Calculated properties

According to HSE06+SOC, holes in Pd2Ni2TiHf2As4 (space group Pm) has a Seebeck coefficient at 300 K and a carrier concentration of 1e+18 cm⁻³ of 0 uV/K, a Seebeck coefficient at 300 K and a carrier concentration of 1e+19 cm⁻³ of 1 uV/K, a Seebeck coefficient at 300 K and a carrier concentration of 1e+20 cm⁻³ of 11 uV/K and a Seebeck coefficient at 300 K and a carrier concentration of 1e+21 cm⁻³ of 29 uV/K.
According to r2SCAN+rVV10, CuSbTe2 (copper antimony ditelluride) (space group Pnma) (300 K) has a phonon frequency below which 50% of the heat is carried for a grain size of 100 nm of 35 cm⁻¹ and a phonon frequency below which 90% of the heat is carried for a grain size of 100 nm of 75 cm⁻¹.
According to r2SCAN+U, Nb2NiMg2O8 (space group C2/c) (300 K) has a median mean free path of heat carriers of 34 nm, a v_median of heat-carrying phonons of 3.3 km s⁻¹ and a median heat-carrier lifetime of 9.1 ps.
At the r2SCAN level, BiTeO3F (space group Pca21) shows a 44 component of the elastic stiffness tensor in Voigt notation of 9.1 GPa, a 55 component of the elastic stiffness tensor in Voigt notation of 34.0 GPa and a 66 component of the elastic stiffness tensor in Voigt notation of 20.2 GPa.